NiCu3 [Pm-3m]
functional: BEEF-vdW
heat of formation: 0.02 eV atom⁻¹

K2MgMoO2(PO4)2 [P1]
functional: HSE06
theoretical electronic band gap: 3.81 eV

Cd4Te3O11(TeO3) [P-1]
functional: the study of doping limits (r2SCAN, against HSE06's band edges)
Fermi-level limit for hole doping, measured upward from the top of the valence band: 1.75 eV

Al4SnO7 [Pmn21]
functional: r2SCAN
ρ_calc: 3.46 g/cm3
formation energy ΔEcp relative to the most competing phases: 110 meV/atom
cohesion energy: 6.01 eV atom⁻¹

CuHgInTe3 [Cc], carriers: holes
functional: HSE06
hole mass mh along the lowest-mass direction with the HSE06 hybrid functional: 0.25 m_e
mh* in the heaviest direction (HSE06): 0.62 m_e
assured hole density-of-states effective mass (HSE06): 0.38 m_e
p-type Fermi surface complexity factor calculated with the HSE06 hybrid functional: 1.0
assured HSE06 complexity factor for holes: 1.0
minimum same-k energy spacing between the topmost valence band and the next near the valence band maximum in HSE06: 0.05 eV

β-BiNbO4, vacant O site (Va_O)
functional: the study of a defect (r2SCAN, against HSE06's band edges)
oxygen vacancy formation energy (oxygen-poor limit, EF at midgap): 0.30 eV

A15 Nb3Pb [Pm-3n]
functional: r2SCAN
maximum local moment m_max: 0.06 μB
volume magnetization μ0M: 0.05 T
absolute spin polarisation at the Fermi level: 16 %

Co2MnSb [P4/mmm]
functional: r2SCAN
ρ_calc: 9.05 g/cm3
formation energy ΔEcp relative to the most competing phases: 103 meV/atom
cohesion energy: 3.87 eV atom⁻¹
D(EF): 0.27 per eV per atom